Within r²SCAN shifted to the HSE06 gap, Sr3Ce2ZrN6 [C2/m] is found to have a calculated absorption onset relative to the band gap of 0.02 eV, a direct absorption edge (α = 10 μm⁻¹) of 2.19 eV, a direct-transition absorption coefficient α(589 nm) of 6.0 per μm and a limiting efficiency of a 0.5-micrometre-thick solar cell based on the direct absorption spectrum of 24.8 %.

SnGe2Te3 [P-3m1] was studied in r²SCAN+rVV10, where its volume equals 28 Å³/atom.

CaAgScSe3 [P21/m] was studied in r²SCAN, where its valence-band separation Ev1 − Ev2 equals 0.37 eV.

Within r²SCAN, In2GaSn [P4/mmm] (remark: metallic, and in good metals electrons carry most of the heat) is found to have a B/G of 10.8, a longitudinal sound velocity vL of 2.71 km/s, a shear-wave speed cs of 0.78 km/s, an average sound speed v_avg of 0.89 km/s, a θD of 91 K and a minimum lattice thermal conductivity κ_min of 0.28 W/(m K).

Ti4Mn3Rh [Pmmm] was studied in r²SCAN, where its elastic constant C44 equals 97.6 GPa, its elastic constant C55 equals 58.9 GPa and its elastic constant C66 equals 58.7 GPa.

Within r²SCAN+U, KBaFeO3 [Cmce] is found to have a K 3p electron count per atom (filled states) of 6.0, a mean energy of the filled potassium 3p states measured from the valence band edge of -12.94 eV, a Ba 5p electron count per atom (filled states) of 5.9, a mean energy of the filled barium 5p states measured from the valence band edge of -11.00 eV, a Fe 3d electron count per atom (filled states) of 5.8 and a mean energy of the filled iron 3d states measured from the valence band edge of -4.62 eV.

SrGaAl [P4/nmm] was studied in r²SCAN, where its Sr 4d partial density of states at the Fermi level per eV per Sr atom equals 0.21, its Ga 4s partial density of states at the Fermi level per eV per Ga atom equals 0.018, its Ga 4p partial density of states at the Fermi level per eV per Ga atom equals 0.15 and its Al 3p partial density of states at the Fermi level per eV per Al atom equals 0.11.

Within r²SCAN, NpNi4Hg [F-43m] is found to have an average Bader volume per Np atom of 18.0 Å^3, an average Bader volume per Ni atom of 12.3 Å^3 and an average Bader volume per Hg atom of 18.7 Å^3.

Within r²SCAN, Mn2Pt5Sn [Pbam] is found to have a Mn 3d electron count per atom (filled states) of 5.5, a DOS-weighted average of E − EF over occupied Mn 3d states of -3.17 eV, a Pt 5d electron count per atom (filled states) of 9.1, a DOS-weighted average of E − EF over occupied Pt 5d states of -3.59 eV, a Sn 5s electron count per atom (filled states) of 1.4 and a DOS-weighted average of E − EF over occupied Sn 5s states of -9.00 eV.

PuI3 [R-3] was studied in r²SCAN+rVV10 shifted to the HSE06 gap, where its refractive index perpendicular to the c axis at 589 nm equals 2.12 and its c-axis refractive index at 589 nm equals 2.03.

CrIr8 [I4/mmm] was studied in r²SCAN, where its interband ε2 averaged over 800–2500 nm equals 65.

Within r²SCAN, YNi2Al3 [P6/mmm] is found to have an incompressibility of 123 GPa.

HfTi2C3 [Immm] was studied in r²SCAN, where its σ_abs/V for a small spherical nanoparticle in water at λ = 400–700 nm equals 13 μm²/μm³ and its σ_abs/V for a small spherical nanoparticle in water at λ = 700–1350 nm equals 6.1 μm²/μm³.

Within r²SCAN, Sr2Cu3InGa4 [P-4m2] is found to have a Cu 3d electron count per atom (filled states) of 9.7, a DOS-weighted average of E − EF over occupied Cu 3d states of -3.11 eV, an In 5s electron count per atom (filled states) of 1.0, a DOS-weighted average of E − EF over occupied In 5s states of -6.18 eV, an In 5p electron count per atom (filled states) of 2.3 and a DOS-weighted average of E − EF over occupied In 5p states of -3.35 eV.

Within r²SCAN, MgAg6Ga [P4/mmm] is found to have a perceptual lightness L* of 91, a CIE 1976 a* coordinate of -3, a b* coordinate in CIELAB colour space of 10 and a C* of 10.

K4NaCl5 [R-3m] was studied in r²SCAN+rVV10, where its E_f equals -2.2 eV/atom.